Relaxed structures from a DFT study of an O vacancy near the interface of ZrO2/SiO2 on Si(001)

They can include metastable forms and reference structures, such as a clean host or a free molecule. Learned potentials proposed many of the starting structures, and made any amorphous part.

A periodic cell (H4O129Si122Zr33), relaxed in HSE06:
288
Lattice="10.8885 0 0 0 10.8885 0 1.0815 -0.3679 38.1182" pbc="T T T"
O 2.873 2.704 0.179
O 8.359 8.122 0.241
Si 4.047 3.831 0.307
Si 9.517 9.257 0.303
Si 1.611 1.709 0.439
Si 2.04 7.029 0.381
Si 4.126 9.379 0.45
Si 7.241 6.976 0.512
Si 7.53 1.784 0.589
Si 9.199 3.56 0.643
Si 2.846 0.038 1.646
Si 0.279 8.119 1.572
Si 8.51 0.008 1.734
Si 5.693 2.765 1.676
Si 3.05 5.444 1.738
Si 8.328 5.377 1.819
Si 5.66 8.182 1.763
Si 0.123 2.745 1.879
Si 4.292 1.366 3.002
Si 9.809 6.777 3.022
Si 1.555 9.512 3.027
Si 1.581 4.144 3.091
Si 4.366 6.788 3.145
Si 7.059 9.562 3.067
Si 9.803 1.281 3.218
Si 6.945 4.092 3.178
Si 5.651 0.014 4.405
Si 2.947 2.727 4.399
Si 2.938 8.173 4.409
Si 8.425 8.153 4.389
Si 8.367 2.695 4.459
Si 0.234 5.473 4.465
Si 0.274 10.818 4.516
Si 5.663 5.452 4.556
Si 1.623 1.358 5.809
Si 6.999 1.352 5.803
Si 4.268 4.069 5.826
Si 9.75 4.078 5.798
Si 1.588 6.832 5.804
Si 7.076 6.824 5.825
Si 4.307 9.53 5.786
Si 9.751 9.484 5.82
Si 8.378 -0.015 7.136
Si 2.969 0.005 7.18
Si 0.23 2.714 7.154
Si 5.652 2.717 7.161
Si 8.409 5.437 7.185
Si 2.926 5.459 7.159
Si 0.223 8.145 7.186
Si 5.68 8.178 7.16
Si 9.731 1.35 8.5
Si 4.328 1.368 8.547
Si 1.575 4.103 8.514
Si 7.013 4.071 8.52
Si 4.309 6.799 8.515
Si 1.586 9.518 8.521
Si 7.043 9.536 8.527
Si 9.759 6.795 8.56
Si 5.707 0.013 9.892
Si 11.07 -0.033 9.851
Si 8.36 2.696 9.876
Si 2.966 2.773 9.861
Si 5.661 5.434 9.883
Si 11.112 5.43 9.909
Si 2.965 8.17 9.881
Si 8.381 8.165 9.901
Si 1.571 1.37 11.098
Si 9.695 4.075 11.222
Si 1.597 6.81 11.242
Si 6.999 6.805 11.246
Si 4.366 9.526 11.225
Si 7.037 1.349 11.312
Si 4.328 4.096 11.297
Si 9.718 9.526 11.29
Si 2.978 0.078 12.427
Si 11.068 2.644 12.46
Si 2.977 5.507 12.631
Si 8.348 5.452 12.601
Si 11.12 8.162 12.601
Si 8.34 -0.051 12.719
Si 5.686 2.72 12.682
Si 5.691 8.169 12.658
Si 1.538 4.034 13.734
Si 1.678 9.597 13.767
Si 4.286 1.307 13.958
Si 9.788 1.316 13.956
Si 9.738 6.809 13.959
Si 7.019 4.114 14.055
Si 4.265 6.91 14.08
Si 7.012 9.468 14.177
Si 2.627 2.512 15.096
Si 10.938 5.17 15.092
Si 0.566 0.176 15.182
Si 8.727 2.958 15.222
Si 3.288 8.77 15.244
Si 5.862 5.758 15.349
Si 5.105 10.39 15.255
Si 8.25 7.84 15.496
O 1.572 1.382 15.619
O 9.844 4.074 15.691
O 7.071 6.759 15.791
H 0.83 5.788 16.185
O 3.033 3.322 16.445
O 8.176 2.198 16.561
O 11.213 10.247 16.585
H 5.383 -0.072 16.656
O 2.505 8.663 16.714
O 5.135 5.399 16.762
O 8.914 8.099 16.985
Si 1.297 9.37 17.561
Si 2.577 3.392 17.994
O 6.474 3.546 17.952
O 10.04 5.938 18.042
Si 7.866 2.728 18.057
O 1.065 4.008 18.129
Si 5.315 4.647 18.171
Si 9.794 7.527 18.235
O 11.234 8.261 18.25
O 9.222 3.502 18.531
O 2.637 1.916 18.62
O 3.823 4.209 18.662
Si 10.498 4.518 18.692
O 1.97 10.273 18.722
O 7.483 1.523 19.038
O 5.929 5.568 19.353
Si 2.046 0.765 19.567
O 9.03 7.779 19.672
O 11.428 1.244 19.955
O 6.629 10.122 20.054
Si 7.518 0.577 20.333
O 10.701 4.749 20.27
O 9.102 0.259 20.55
O 2.919 0.601 20.913
Si 6.356 5.21 20.875
Si 10.378 1.032 21.139
O 7.802 4.566 21.162
Si 9.189 8.013 21.274
Zr 5.958 8.831 21.371
O 5.262 4.179 21.516
O 6.335 6.679 21.576
O 7.046 1.243 21.719
O 10.356 8.968 21.674
O 3.237 5.782 21.766
Zr 9.703 4.482 21.887
O 10.019 2.422 21.957
O 4.118 8.255 21.971
O 9.307 6.606 22.126
O 7.837 8.588 22.073
O 2.836 3.173 22.241
Si 3.876 4.389 22.283
O 1.53 7.701 22.262
O 11.044 0.298 22.425
Si 3 7.205 22.478
O 5.368 10.298 22.668
Zr 3.12 1.053 22.83
O 11.264 4.814 23.238
Zr 0.674 9.244 23.218
Zr 7.562 6.654 23.4
O 2.57 9.981 23.374
Zr 6.562 0.883 23.618
O 4.858 1.953 23.679
O 1.588 1.838 23.824
O 3.839 4.611 23.936
O 6.45 5.043 23.939
O 8.836 4.898 24.02
Zr 10.417 1.563 24.051
O 8.396 2.02 24.099
O 3.329 7.227 24.144
O 5.866 7.638 24.138
Zr 4.419 9.227 24.238
Zr 1.836 3.849 24.258
Zr 10.403 6.046 24.831
O 11.444 7.853 24.784
O 8.704 7.464 24.869
O 10.619 10.646 24.852
O 6.215 10.181 24.993
Zr 7.495 3.644 25.144
Zr 5.015 5.955 25.098
O 3.696 0.331 25.201
O 10.982 3.089 25.36
O 6.559 1.708 25.63
O 1.358 5.5 25.561
Zr 4.517 2.21 25.83
O 2.695 3.039 25.999
O 5.574 4.036 26.053
Zr 2.121 7.331 26.14
O 3.689 8.779 26.143
O 6.681 6.294 26.445
O 3.736 6.042 26.637
O 8.59 9.787 26.634
O 9.762 6.023 26.708
Zr 6.795 -0.215 26.873
Zr 8.284 7.602 26.881
Zr 10.506 10.45 26.922
O 1.456 0.803 26.997
O 7.974 3.771 27.042
O 1.262 9.145 27.014
Zr 3.009 10.48 27.041
O 9.92 1.487 27.185
Zr 0.916 2.745 27.264
O 4.698 0.905 27.47
O 6.488 8.846 27.696
Zr 6.48 4.925 28.008
O 9.959 7.954 28.147
O 1.884 6.89 28.195
O 7.246 1.159 28.311
O 10.373 3.95 28.346
O 2.231 3.782 28.454
Zr 8.872 2.51 28.566
O 4.89 3.675 28.583
Zr 3.344 5.487 28.636
O 8 6.208 28.667
Zr 9.931 5.898 28.886
O 5.193 6.399 28.98
O 2.768 9.701 29.024
O 10.605 10.349 29.022
Zr 11.701 8.533 29.134
Zr 5.585 1.897 29.348
O 0.884 1.885 29.515
Zr 5.796 8.324 29.542
O 7.266 3.48 29.562
O 5.401 10.493 29.804
O 3.709 1.512 30.034
Zr 2.327 2.964 30.346
O 11.035 6.964 30.271
O 9.236 1.876 30.434
O 2.872 5.105 30.527
O 7.392 8.232 30.566
Zr 3.611 10.36 30.67
Zr 10.859 0.511 30.752
O 9.474 4.678 30.943
O 4.431 8.472 31.044
O 0.897 9.371 31.053
O 5.789 2.535 31.416
Zr 7.83 3.323 31.592
O 1.933 0.862 31.782
O 0.986 3.702 31.787
Si 10.519 4.511 32.145
Si 7.691 8.458 32.139
O 3.46 3.416 32.255
O 7 4.974 32.301
Zr 11.145 7.921 32.337
O 9.168 7.933 32.415
O 9.865 0.134 32.461
O 2.486 7.188 32.47
O 7.445 10.015 32.478
Zr 2.393 5.184 32.599
Si 4.783 2.627 32.698
O 7.794 1.764 32.806
O 11.2 5.836 32.779
O 3.226 9.841 32.862
O 6.477 7.661 32.956
Si 8.391 0.302 33.097
O 4.231 1.139 33.059
Zr 4.16 7.982 33.141
Si 2.736 0.472 33.161
O 9.778 3.622 33.302
Si 6.276 5.966 33.387
O 5.4 3.316 34.041
O 11.247 8.753 34.129
O 1.934 0.758 34.5
O 2.561 5.223 34.555
O 8.262 0.109 34.718
O 7.344 5.898 34.66
Si 10.018 3.447 34.949
O 3.579 7.591 34.989
O 11.537 2.866 35.28
O 3.493 2.507 35.543
O 8.815 2.528 35.471
O 9.724 4.916 35.535
O 9.382 7.468 35.477
Si 1.97 1.918 35.643
Si 5.111 2.791 35.571
Si 2.569 6.453 35.605
Si 10.859 8.154 35.571
O 6.219 1.589 35.711
Si 8.577 6.079 35.676
Si 7.829 1.266 35.755
O 1.079 7.019 35.869
O 5.434 3.787 36.823
O 10.907 9.205 36.834
O 1.886 1.227 37.108
O 2.947 5.88 37.077
O 7.921 6.016 37.164
O 8.172 0.792 37.252
H 10.768 3.603 37.431
H 5.852 9.589 37.359
O 4.122 7.884 38.092

A periodic cell (H4O129Si122Zr33, charge -1, net moment 1 μB), relaxed in HSE06:
288
Lattice="10.8885 0 0 0 10.8885 0 1.0815 -0.3679 38.1182" pbc="T T T"
O 2.873 2.68 0.206
Si 4.043 3.812 0.303
O 8.359 8.115 0.289
Si 9.519 9.249 0.328
Si 1.61 1.679 0.431
Si 2.028 6.993 0.367
Si 4.121 9.345 0.443
Si 7.258 6.948 0.524
Si 7.537 1.771 0.575
Si 9.208 3.543 0.644
Si 2.849 0.011 1.643
Si 0.284 8.096 1.578
Si 8.505 -0.001 1.744
Si 5.697 2.747 1.669
Si 3.046 5.423 1.738
Si 8.34 5.353 1.837
Si 5.66 8.154 1.76
Si 0.126 2.718 1.879
Si 4.295 1.345 2.997
Si 9.816 6.759 3.034
Si 1.558 9.491 3.031
Si 1.581 4.121 3.092
Si 4.362 6.767 3.146
Si 7.053 9.542 3.066
Si 9.8 1.266 3.227
Si 6.945 4.07 3.181
Si 5.651 -0.005 4.407
Si 2.951 2.706 4.398
Si 8.425 8.137 4.392
Si 2.94 8.155 4.415
Si 8.367 2.679 4.469
Si 0.24 5.451 4.472
Si 0.275 10.8 4.518
Si 5.662 5.434 4.557
Si 1.624 1.342 5.811
Si 6.998 1.333 5.809
Si 4.268 4.051 5.828
Si 9.751 4.063 5.806
Si 1.59 6.814 5.811
Si 7.076 6.807 5.827
Si 4.307 9.514 5.791
Si 9.751 9.467 5.824
Si 8.379 -0.031 7.142
Si 2.969 -0.01 7.185
Si 0.232 2.698 7.159
Si 5.653 2.701 7.166
Si 2.929 5.442 7.165
Si 8.409 5.424 7.191
Si 0.224 8.129 7.19
Si 5.682 8.163 7.165
Si 9.732 1.335 8.505
Si 1.576 4.088 8.522
Si 7.014 4.057 8.526
Si 4.311 6.785 8.521
Si 1.585 9.504 8.526
Si 7.043 9.521 8.535
Si 4.327 1.355 8.554
Si 9.759 6.782 8.568
Si 5.707 0.002 9.899
Si 11.072 -0.045 9.858
Si 8.363 2.684 9.882
Si 2.967 2.761 9.871
Si 5.663 5.421 9.89
Si 11.112 5.417 9.916
Si 2.966 8.158 9.885
Si 8.382 8.152 9.911
Si 1.57 1.358 11.109
Si 9.695 4.062 11.231
Si 1.599 6.8 11.247
Si 4.364 9.517 11.231
Si 7.038 1.339 11.319
Si 4.329 4.087 11.306
Si 6.999 6.792 11.255
Si 9.721 9.516 11.298
Si 2.977 0.068 12.439
Si 11.069 2.634 12.472
Si 8.347 5.438 12.612
Si 2.979 5.502 12.639
Si 11.123 8.152 12.61
Si 8.342 -0.059 12.726
Si 5.689 2.712 12.692
Si 5.69 8.163 12.662
Si 1.54 4.028 13.742
Si 1.677 9.589 13.783
Si 4.287 1.301 13.966
Si 9.786 1.308 13.97
Si 9.739 6.798 13.962
Si 7.018 4.104 14.073
Si 4.263 6.912 14.087
Si 7.014 9.46 14.181
Si 2.632 2.51 15.108
Si 10.939 5.163 15.1
Si 0.565 0.17 15.197
Si 8.725 2.945 15.244
Si 3.29 8.773 15.264
Si 5.111 10.387 15.262
Si 5.858 5.76 15.355
Si 8.256 7.835 15.5
O 1.574 1.378 15.614
O 9.845 4.066 15.692
O 7.076 6.753 15.791
H 0.834 5.787 16.187
O 3.033 3.313 16.457
O 8.186 2.184 16.584
O 11.222 10.255 16.605
H 5.396 -0.073 16.66
O 2.518 8.687 16.737
O 5.11 5.423 16.758
O 8.928 8.105 16.977
Si 1.307 9.388 17.593
O 6.478 3.579 17.899
Si 2.576 3.394 18.01
O 10.045 5.947 18.033
Si 7.856 2.747 18.072
O 1.063 4.014 18.124
Si 5.313 4.666 18.168
Si 9.8 7.536 18.24
O 11.244 8.264 18.252
O 9.218 3.518 18.53
O 2.634 1.924 18.643
O 3.826 4.217 18.66
Si 10.499 4.531 18.701
O 1.968 10.292 18.755
O 7.43 1.578 19.073
O 5.94 5.585 19.335
Si 2.047 0.784 19.616
O 9.027 7.801 19.66
O 11.425 1.265 19.977
O 6.601 10.16 20.072
O 10.709 4.771 20.268
Si 7.493 0.612 20.363
O 9.086 0.305 20.52
Si 6.357 5.258 20.872
O 2.916 0.635 20.958
Si 10.352 1.065 21.147
O 7.802 4.607 21.151
Si 9.191 8.054 21.265
Zr 5.935 8.89 21.421
O 5.249 4.238 21.501
O 6.343 6.737 21.541
O 10.365 9.011 21.634
O 3.207 5.824 21.729
O 7.042 1.254 21.759
O 4.085 8.289 21.831
Zr 9.705 4.516 21.897
O 9.995 2.46 21.955
O 9.316 6.646 22.111
O 7.849 8.631 22.071
O 1.519 7.76 22.232
O 2.845 3.21 22.256
Si 3.863 4.448 22.272
O 10.987 0.327 22.441
Si 2.992 7.262 22.425
O 5.281 10.377 22.695
Zr 3.174 1.107 22.887
O 11.263 4.821 23.241
Zr 0.665 9.286 23.208
Zr 7.567 6.716 23.38
O 2.562 10.024 23.418
Zr 6.51 0.932 23.669
O 4.868 2.034 23.711
O 1.58 1.857 23.818
O 3.816 4.711 23.911
O 6.443 5.121 23.881
O 8.829 4.92 23.995
Zr 10.406 1.601 24.067
O 8.368 2.058 24.113
O 3.329 7.308 24.094
O 5.855 7.716 24.074
Zr 1.86 3.859 24.269
Zr 4.395 9.304 24.289
O 11.427 7.866 24.75
Zr 10.392 6.05 24.835
O 10.607 -0.208 24.851
O 8.702 7.474 24.867
O 6.232 10.19 24.992
Zr 7.473 3.685 25.091
Zr 5.007 6.024 25.057
O 3.736 0.378 25.27
O 10.994 3.118 25.369
O 1.357 5.526 25.554
O 6.532 1.723 25.694
O 2.712 3.057 25.996
O 5.577 4.108 25.955
Zr 4.571 2.279 26.138
Zr 2.094 7.36 26.1
O 3.676 8.777 26.158
O 6.67 6.293 26.41
O 3.717 6.072 26.605
O 8.586 9.76 26.64
O 9.761 6.029 26.708
Zr 6.766 -0.257 26.895
Zr 8.268 7.59 26.887
Zr 10.478 10.478 26.919
O 1.466 0.822 27.011
O 7.974 3.765 26.993
O 1.219 9.152 26.997
Zr 2.987 10.462 27.071
O 9.926 1.52 27.165
Zr 0.922 2.756 27.278
O 4.77 0.682 27.55
O 6.471 8.789 27.702
Zr 6.445 4.849 27.929
O 5.002 3.247 28.188
O 1.832 6.917 28.164
O 9.902 7.936 28.187
O 7.32 1.073 28.333
O 10.377 3.964 28.349
O 2.298 3.766 28.447
Zr 8.861 2.517 28.557
Zr 3.231 5.553 28.608
O 7.947 6.166 28.636
Zr 9.888 5.896 28.919
O 5.167 6.239 28.95
O 2.733 9.668 29.031
O 10.573 10.375 29
Zr 11.642 8.552 29.14
Zr 5.635 1.716 29.397
O 0.895 1.9 29.5
O 7.223 3.46 29.538
Zr 5.817 8.204 29.55
O 5.448 10.417 29.878
O 3.719 1.453 30.038
O 11.039 6.955 30.26
O 9.23 1.899 30.42
Zr 2.349 2.945 30.374
O 2.906 5.091 30.497
O 7.435 8.21 30.534
Zr 3.625 10.27 30.688
Zr 10.865 0.533 30.753
O 9.44 4.691 30.937
O 4.41 8.342 30.968
O 11.717 9.411 31.031
O 5.765 2.537 31.411
Zr 7.801 3.334 31.579
O 0.968 3.743 31.718
O 1.91 0.893 31.786
Si 10.505 4.525 32.129
Si 7.738 8.462 32.108
O 3.441 3.426 32.258
O 7.007 4.958 32.337
O 2.313 7.266 32.435
Zr 11.194 7.95 32.368
O 9.204 7.951 32.407
O 7.487 10.027 32.422
O 9.885 0.198 32.475
Zr 2.376 5.271 32.576
Si 4.755 2.627 32.697
O 7.777 1.775 32.799
O 11.141 5.85 32.785
O 3.208 9.813 32.766
O 6.558 7.645 32.916
Si 8.395 0.319 33.076
Si 2.742 0.427 33.134
O 4.222 1.137 33.066
Zr 4.208 7.761 33.14
O 9.798 3.606 33.292
Si 6.328 5.987 33.434
O 5.387 3.305 34.043
O 11.239 8.79 34.174
O 1.963 0.702 34.5
O 2.465 5.195 34.552
O 8.254 0.111 34.7
O 7.433 5.878 34.671
Si 10.043 3.428 34.929
O 3.55 7.535 35.005
O 11.541 2.808 35.283
O 8.823 2.532 35.47
O 9.793 4.895 35.55
O 9.402 7.47 35.537
Si 1.979 1.868 35.627
O 3.495 2.477 35.566
Si 5.107 2.778 35.563
Si 2.535 6.418 35.603
Si 10.871 8.171 35.601
Si 7.837 1.269 35.738
O 6.229 1.591 35.725
Si 8.644 6.055 35.694
O 1.072 7.032 35.936
O 5.421 3.773 36.828
O 10.903 9.222 36.874
O 1.892 1.19 37.108
O 2.923 5.83 37.082
O 8.188 0.784 37.239
O 7.976 5.965 37.184
H 10.788 3.599 37.441
H 5.848 9.556 37.356
O 4.116 7.847 38.098

A periodic cell (H4O129Si122Zr33, charge -2), relaxed in HSE06:
288
Lattice="10.8885 0 0 0 10.8885 0 1.0815 -0.3679 38.1182" pbc="T T T"
O 2.872 2.68 0.189
Si 4.042 3.811 0.32
O 8.363 8.11 0.27
Si 9.519 9.248 0.343
Si 1.613 1.679 0.448
Si 2.031 7 0.391
Si 7.259 6.95 0.539
Si 4.124 9.346 0.468
Si 7.535 1.77 0.6
Si 9.206 3.54 0.667
Si 0.283 8.099 1.598
Si 2.849 0.013 1.663
Si 5.694 2.748 1.687
Si 8.505 -0.005 1.762
Si 3.046 5.422 1.755
Si 5.663 8.153 1.78
Si 0.129 2.716 1.895
Si 8.339 5.355 1.852
Si 4.293 1.347 3.019
Si 1.581 4.121 3.112
Si 9.815 6.76 3.053
Si 1.556 9.494 3.051
Si 7.055 9.541 3.089
Si 9.802 1.264 3.245
Si 6.941 4.074 3.199
Si 4.363 6.767 3.165
Si 5.651 -0.003 4.422
Si 2.95 2.708 4.416
Si 8.427 8.137 4.41
Si 2.94 8.157 4.427
Si 8.366 2.681 4.476
Si 0.239 5.453 4.487
Si 0.276 10.801 4.536
Si 5.661 5.436 4.574
Si 1.625 1.343 5.828
Si 7 1.337 5.821
Si 4.268 4.051 5.846
Si 9.748 4.062 5.817
Si 1.591 6.816 5.824
Si 7.076 6.809 5.844
Si 4.305 9.515 5.805
Si 9.754 9.467 5.842
Si 8.38 -0.028 7.145
Si 2.97 -0.009 7.192
Si 0.23 2.7 7.162
Si 5.654 2.701 7.171
Si 2.929 5.445 7.169
Si 8.41 5.424 7.196
Si 0.226 8.129 7.198
Si 5.681 8.166 7.169
Si 9.73 1.339 8.508
Si 1.574 4.091 8.523
Si 7.014 4.058 8.53
Si 4.309 6.789 8.524
Si 1.587 9.505 8.532
Si 7.044 9.524 8.536
Si 4.327 1.357 8.559
Si 9.758 6.783 8.572
Si 11.07 -0.042 9.847
Si 5.708 0.002 9.891
Si 8.363 2.687 9.874
Si 2.966 2.764 9.859
Si 5.661 5.423 9.88
Si 11.111 5.419 9.909
Si 2.969 8.161 9.879
Si 8.382 8.156 9.899
Si 1.57 1.361 11.095
Si 9.695 4.065 11.222
Si 1.6 6.803 11.239
Si 7 6.794 11.242
Si 4.368 9.516 11.225
Si 7.04 1.342 11.309
Si 4.328 4.088 11.294
Si 9.718 9.52 11.286
Si 2.978 0.07 12.413
Si 11.07 2.635 12.448
Si 8.347 5.442 12.586
Si 2.98 5.503 12.621
Si 5.692 8.162 12.642
Si 11.121 8.157 12.59
Si 8.344 -0.057 12.708
Si 5.688 2.716 12.67
Si 1.538 4.028 13.722
Si 1.677 9.594 13.761
Si 4.283 1.306 13.941
Si 9.787 1.312 13.95
Si 9.735 6.802 13.941
Si 7.019 4.109 14.048
Si 4.263 6.916 14.068
Si 7.015 9.46 14.159
Si 2.629 2.511 15.082
Si 10.934 5.164 15.071
Si 0.568 0.177 15.171
Si 8.727 2.954 15.215
Si 3.291 8.778 15.236
Si 5.108 10.389 15.229
Si 5.863 5.764 15.328
Si 8.253 7.836 15.475
O 1.574 1.383 15.613
O 9.844 4.072 15.69
O 7.076 6.755 15.791
H 0.825 5.788 16.164
O 3.038 3.307 16.443
H 5.392 -0.074 16.631
O 8.184 2.199 16.567
O 11.221 10.264 16.59
O 5.123 5.414 16.743
O 2.52 8.691 16.722
O 8.924 8.106 16.966
Si 1.309 9.394 17.565
O 6.48 3.574 17.925
Si 2.581 3.396 17.988
O 10.049 5.955 18.04
Si 7.865 2.748 18.053
O 1.069 4.018 18.121
Si 5.315 4.668 18.151
Si 9.802 7.546 18.221
O 11.244 8.277 18.245
O 9.223 3.521 18.53
O 2.637 1.934 18.646
O 3.828 4.221 18.649
Si 10.504 4.533 18.684
O 1.966 10.294 18.743
O 7.458 1.571 19.06
O 5.931 5.591 19.329
Si 2.046 0.784 19.598
O 9.035 7.808 19.656
O 11.423 1.264 19.973
O 6.605 10.165 20.069
O 10.71 4.764 20.262
Si 7.499 0.618 20.354
O 9.086 0.297 20.541
O 2.91 0.634 20.95
Si 6.351 5.257 20.859
Si 10.358 1.064 21.145
O 7.797 4.614 21.155
Si 9.192 8.052 21.257
Zr 5.941 8.886 21.402
O 5.247 4.236 21.498
O 6.332 6.734 21.541
O 7.037 1.264 21.748
O 3.21 5.829 21.729
O 10.357 9.011 21.652
Zr 9.707 4.516 21.881
O 4.092 8.297 21.876
O 9.998 2.457 21.958
O 9.316 6.644 22.109
O 7.843 8.624 22.064
O 1.521 7.763 22.235
O 2.838 3.215 22.251
Si 3.861 4.448 22.268
O 11.001 0.33 22.439
Si 2.991 7.26 22.436
O 5.3 10.368 22.686
Zr 3.164 1.11 22.872
O 11.261 4.821 23.24
Zr 0.665 9.288 23.212
Zr 7.564 6.705 23.372
O 2.564 10.028 23.421
Zr 6.508 0.932 23.656
O 4.863 2.026 23.694
O 1.58 1.86 23.819
O 3.815 4.707 23.908
O 6.441 5.113 23.884
O 8.827 4.916 23.997
Zr 10.406 1.603 24.062
O 8.367 2.054 24.113
O 3.322 7.297 24.105
O 5.855 7.703 24.086
Zr 1.859 3.86 24.268
Zr 4.4 9.294 24.272
Zr 10.388 6.049 24.832
O 11.423 7.866 24.751
O 10.605 -0.207 24.85
O 8.695 7.467 24.865
O 6.23 10.188 24.988
Zr 7.472 3.681 25.092
Zr 5.006 6.017 25.061
O 3.739 0.382 25.276
O 10.992 3.115 25.37
O 1.353 5.524 25.554
O 6.526 1.722 25.687
O 2.711 3.057 25.996
O 5.575 4.104 25.958
Zr 4.567 2.274 26.141
Zr 2.094 7.358 26.1
O 3.675 8.777 26.148
O 6.667 6.289 26.418
O 3.715 6.069 26.608
O 8.586 9.755 26.64
O 9.758 6.028 26.707
Zr 6.764 -0.26 26.89
Zr 8.267 7.585 26.888
Zr 10.478 10.475 26.92
O 1.465 0.818 27.008
O 7.971 3.761 26.995
O 1.219 9.149 26.997
Zr 2.989 10.459 27.065
O 9.926 1.515 27.169
Zr 0.922 2.752 27.279
O 4.771 0.678 27.553
O 6.467 8.792 27.707
Zr 6.444 4.844 27.934
O 5.003 3.244 28.192
O 1.833 6.918 28.165
O 9.9 7.932 28.19
O 7.319 1.072 28.329
O 10.376 3.961 28.35
O 2.296 3.765 28.446
Zr 8.861 2.513 28.561
Zr 3.229 5.551 28.614
O 7.947 6.162 28.64
Zr 9.888 5.893 28.922
O 5.165 6.241 28.954
O 2.734 9.67 29.031
O 10.573 10.37 29.002
Zr 11.642 8.547 29.144
Zr 5.637 1.712 29.403
O 0.897 1.894 29.498
O 7.225 3.458 29.542
Zr 5.809 8.206 29.555
O 5.446 10.425 29.887
O 3.718 1.457 30.035
O 11.041 6.949 30.258
O 9.234 1.893 30.419
Zr 2.347 2.947 30.375
O 2.904 5.085 30.498
O 7.426 8.209 30.54
Zr 3.617 10.28 30.691
Zr 10.866 0.529 30.756
O 9.442 4.689 30.941
O 4.403 8.355 30.971
O 11.72 9.402 31.035
O 5.766 2.535 31.414
Zr 7.803 3.335 31.589
O 0.967 3.731 31.719
O 1.915 0.882 31.785
Si 10.51 4.522 32.134
Si 7.734 8.453 32.115
O 3.441 3.412 32.261
O 6.997 4.954 32.341
O 9.201 7.939 32.403
Zr 11.196 7.943 32.382
O 7.488 10.017 32.437
O 9.883 0.191 32.473
O 2.33 7.264 32.457
Zr 2.391 5.257 32.597
Si 4.759 2.62 32.704
O 7.779 1.767 32.791
O 11.15 5.848 32.783
O 3.206 9.809 32.775
O 6.542 7.639 32.917
Si 8.396 0.314 33.086
Si 2.741 0.427 33.142
O 4.226 1.125 33.059
Zr 4.202 7.788 33.147
O 9.797 3.608 33.295
Si 6.319 5.978 33.447
O 5.388 3.298 34.047
O 11.229 8.794 34.174
O 1.96 0.705 34.502
O 2.487 5.201 34.564
O 8.257 0.114 34.707
O 7.433 5.879 34.671
Si 10.043 3.43 34.939
O 3.557 7.543 35.006
O 11.543 2.81 35.28
O 8.819 2.532 35.463
O 9.789 4.898 35.549
O 9.4 7.471 35.527
Si 1.979 1.868 35.64
O 3.495 2.476 35.555
Si 5.108 2.776 35.577
Si 2.544 6.426 35.618
Si 10.867 8.174 35.609
O 6.229 1.587 35.724
Si 8.639 6.058 35.706
Si 7.839 1.268 35.755
O 1.072 7.031 35.911
O 5.423 3.772 36.834
O 10.909 9.218 36.879
O 1.895 1.189 37.113
O 2.923 5.846 37.094
O 8.194 0.791 37.249
O 7.972 5.97 37.19
H 5.85 9.558 37.379
H 10.771 3.583 37.453
O 4.121 7.85 38.104
